Calculated properties

harmonic transition-state theory on optB88-vdW//rev-vdW-DF2 run on *AlBrCl → *AlBr + *Cl on Al3Ta(110) (Al-terminated) (remark: the same calculation in rev-vdW-DF2 missed its lab check on barriers) finished: decadic logarithm of the forward rate coefficient in s⁻¹ at 200 °C = 7.2, decadic logarithm of the forward rate coefficient in s⁻¹ at 300 °C = 8.1, decadic logarithm of the forward rate coefficient in s⁻¹ at 400 °C = 8.8
harmonic transition-state theory on RPBE//rev-vdW-DF2 run on decomposition of surface-bound MoBr4 to surface-bound MoBr3 and bromine adatom on Mo(110) (remark: the path may rise further; it probably has a faster way to split; only an estimate, as no saddle converged; a reactant or product has no intact minimum; further bonds break past the saddle) finished: decadic logarithm of the forward rate coefficient in s⁻¹ at 200 °C = 12.1, decadic logarithm of the forward rate coefficient in s⁻¹ at 300 °C = 12.1, decadic logarithm of the forward rate coefficient in s⁻¹ at 400 °C = 12.1, log10 of the reactive sticking probability at 300 °C = 0.0